Computed values

We ran LDA on Pca2₁ Hf0.5Zr0.5O2 with La on 6.25% and P on 6.25% of the cation sites (fully relaxed, one Hf14Zr14La2P2O64 special quasirandom structure (SQS), single-domain, x_1 along the long axis and x_3 along P, with P referenced to fluorite) (remark: not checked against measurements; the polar phase is strongly distorted; a more distorted form of the stress-free polar phase is lower; uncertain, as one strain is very soft; functionals disagree widely) and found that its piezoelectric tensor component d33 is -4.0 pm/V.

We ran ωB97M-V//ωB97X-D3(BJ) on dissociative electron capture by gaseous TiCl4(AsH3) to give TiCl3(AsH3) + Cl⁻ (remark: not checked against measurements; far from the other functionals) and found that its 0 K thermochemical threshold energy is -0.51 eV.

When an O atom (bonded to 1 In and 3 Zn at 1.96 to 2.12 Å) in In-Ga-Zn oxide (amorphous, 1:1:2 metal atomic ratio) (quenched, defect-free, sample ID 5) is calculated with HSE06 on r²SCAN geometries (remark: such values missed their lab check; a learned potential made the glass), the ¹⁷O quadrupole coupling C_Q (eQV_zz/h) is 4.15 MHz.

We ran r²SCAN+rVV10 on MeOH adsorbed on Ru(0001), with a full layer of H in fcc hollows (coverage 0.99 per nm², intact) and found that its Bader charge on the adsorbate (net, positive for electron loss) is 0.01 e and its change in work function on adsorption (ΔΦ) is -0.43 eV.

When Ge on the In site in In3AlAs4 in P-43m (ordered alloy, elemental reference states for all atomic chemical potentials) is calculated with rev-vdW-DF2 with HSE06 band edges (remark: not checked against measurements), the formation energy with the Fermi level at midgap is 0.38 eV and the preferred defect charge q with the electron chemical potential at mid-gap is 1 e.

We ran harmonic transition-state theory on optB88-vdW//rev-vdW-DF2 on the reaction Ti(N(CH3)2)2Cl2* + Al(N(CH3)2)2* → Al(N(CH3)2)2Cl* + Ti(N(CH3)2)2Cl* on Al-terminated Al3Ti(110) (remark: the same calculation in rev-vdW-DF2 missed its lab check on barriers) and found that its log10 of the forward rate constant in site⁻¹ s⁻¹ at 200 °C and unit coverages is 3.6, its log10 of the forward rate constant in site⁻¹ s⁻¹ at 300 °C and unit coverages is 5.3, its log10 of the forward rate constant in site⁻¹ s⁻¹ at 400 °C and unit coverages is 6.4 and its log10 of the reverse rate constant in s⁻¹ at 300 °C, per site at unit coverages is 2.5.

When a wurtzite Al0.67Sc0.33N(0001) capacitor with short-circuited Pt(111) electrodes (8 cation planes thick, ordered alloy with zigzag chains of the rarer cation, fcc Pt strained to fit the film, abrupt single-domain model, with 1/3 H added for each outermost cation at its top interface, polarized toward the top interface) is calculated with PBEsol with a finer k-mesh on r²SCAN+rVV10 geometries (remark: not checked against measurements; includes any change in the interface's reconstruction), the energy change from the stoichiometric interface (relative to H2 at 0 K, uncorrected) is -0.28 eV per H added.

When lanthanum- and titanium-doped Pca2_1 HfO2 with the two dopants on 12.5% and 6.25% of the cation sites respectively and 3.12% of the O sites vacant for charge compensation (fully relaxed, one Hf26La4Ti2O62 special quasirandom structure (SQS), single-domain, x_1 along the long axis and x_3 along P, with P referenced to fluorite) is calculated with r²SCAN+rVV10 (remark: not checked against measurements; the polar phase is strongly distorted), the e31 is -0.78 C/m², the e32 is -0.55 C/m², the e15 is -0.23 C/m² and the e24 is 0.42 C/m².

When the process H2O2 + GeH2(SiH3)2 → H2O + GeH(OH)(SiH3)2 in the aqueous phase (in pure water, 1 M undissociated molecules, continuum solvation only) is calculated with ωB97M-V/C-PCM//B3LYP-D4 (remark: checked against only a few measurements), the ΔG of reaction (25 °C) is -339.3 kJ/mol.

When an O vacancy in amorphous In-Zn oxide (In:Zn = 1:3) (mean over samples) is calculated with HSE06 (relaxed in HSE06) + transition-state theory with r²SCAN prefactors (remark: a learned potential made the glass; not checked against measurements), the base-10 logarithm of the defect diffusivity in cm²/s at 100 °C in the +2 charge state is -18.5, the base-10 logarithm of the defect diffusivity in cm²/s at 200 °C in the +2 charge state is -14.8, the base-10 logarithm of the defect diffusivity in cm²/s at 300 °C in the +2 charge state is -12.5 and the base-10 logarithm of the defect diffusivity in cm²/s at 400 °C in the +2 charge state is -10.9.

We ran rev-vdW-DF2 on cyclo[CCHCHCHCHCH] adsorbed on Si-terminated C54-TiSi2(111) precovered with 18.4 Si per nm² (1.36 nm² cell) (remark: the surface itself rearranges; the layer rearranges into a lower form than its reference; an adsorbed state may be short-lived; the layer is metastable) and found that its minimum adsorbate–surface C–Si distance is 1.88 angstrom and its longest intra-adsorbate C-C bond length is 1.41 angstrom.

We ran transition-state theory on r²SCAN+rVV10 on the reaction Cl* + H* → HCl(g) (recombinative desorption) at a threefold atom at the trench's edge and the dimer atom that it bears (Ga-Cl and As-H) on otherwise clean GaAs(001)-β2(2×4) surface (2.55 nm² slab cell) (remark: this method missed its lab check on barriers; the products lie above the transition state) and found that its base-10 logarithm of the barrier-crossing rate constant in s⁻¹ at 400 °C is 4.2, its base-10 logarithm of the barrier-crossing rate constant in s⁻¹ at 550 °C is 5.8 and its base-10 logarithm of the barrier-crossing rate constant in s⁻¹ at 700 °C is 7.0.